First-principles data

According to SCAN, NaCl-type NaBr ((110)-plane biaxial strain: -1.5%, cell clamped out of plane) has an electron effective mass of 0.32 electron masses. According to PW91, BeTe (F-43m) (+2% uniaxial strain along [111]) has an electron effective mass of 0.38 electron masses. At the r2SCAN meta-GGA level, zinc-blende GaP (-1.5% (001) biaxial strain) shows an electron effective mass of 0.31 electron masses. As measured, GaP (F-43m) has an electron mass of 0.25 m_e (n-type, cyclotron mass, B along [100], pulsed-field cyclotron resonance). At the PW91 level, the indium aluminum oxide InAlO3 (R3m) (+1.2% (0001) biaxial strain) shows an electron effective mass of 0.24 electron masses. According to r2SCAN meta-GGA, cubic BAs (F-43m) has an electron effective mass of 0.29 electron masses. According to DFT (PBEsol), zinc-blende BP has an electron effective mass of 0.31 electron masses. Experimentally, it has an electron mass of 0.67 m_e (zincblende, 300 K). According to DFT-LDA, ilmenite MgTiO3 (remark: doubtful) has an electron effective mass of 3.31 electron masses. At the GLLB-SC level, B3 AlSb (uniaxial [111] strain of +2.25%, laterally clamped) shows an electron effective mass of 0.38 electron masses. In the lab, unstrained AlSb (F-43m) shows an electron mass of 0.3 m_e (optical). At the MS2 level, cubic Rb2S (+1.6% (001) biaxial strain) shows an electron effective mass of 0.37 electron masses. At the PBE+D3 level, rock-salt CsF (Fm-3m) shows an electron effective mass of 0.42 electron masses. At the DFT (PBE) level, AlBN2 (P3m1) (-1.5% [1-100] uniaxial strain) (remark: doubtful) shows an electron effective mass of 0.51 electron masses. At the DFT (PBEsol) level, ordered Cs0.25K0.75I (Pm-3m) shows an electron effective mass of 0.34 electron masses. At the PBE+D3(BJ) level, zinc-blende CdTe (F-43m) shows an electron effective mass of 0.06 electron masses. Experiment gives CdTe (F-43m) an electron mass of 0.11 m_e (298 K). According to DFT (PBE), ordered Cd0.5Zn0.5Te (P-4m2) has an electron effective mass of 0.08 electron masses. According to PBE+D3(BJ), wurtzite ZnO (P6_3mc) (+1.2% (0001) biaxial strain) has an electron effective mass of 0.16 electron masses. Experiment gives unstrained ZnO (P63mc) an electron mass of 0.26 m_e. According to DFT (PBE), γ-CuI has an electron effective mass of 0.15 electron masses. Experiment gives it an electron mass of 0.33 m_e. According to vdW-DF-C09, MgSe (Cmc21) has an electron effective mass of 0.19 electron masses. According to DFT (PBEsol), Li3As (P63/mmc) (on the lattice of Li3P) has an electron effective mass of 0.26 electron masses. At the r2SCAN meta-GGA level, RbKMg2F6 (Fm-3m) shows an electron effective mass of 0.50 electron masses. According to DFT (PBEsol), ordered Ge0.25Si0.75 (P3m1) (+0.8% (0001) biaxial strain) (remark: doubtful: the gap is so narrow that the bands may be inverted) has an electron effective mass of 0.28 electron masses. At the WC level, ordered Sc0.5Al0.5N (P4/mmm) (+3.6% [110] uniaxial strain) shows an electron effective mass of 0.23 electron masses. At the DFT (PBEsol) level, B2AsSb (R3m) (+3% [0001] uniaxial strain) shows an electron effective mass of 0.31 electron masses. At the DFT (PBEsol) level, InAl2P2Sb (I-4m2) shows an electron effective mass of 0.19 electron masses. According to PW91, the copper vanadium selenide Cu3VSe4 (P-43m) has an electron effective mass of 1.56 electron masses.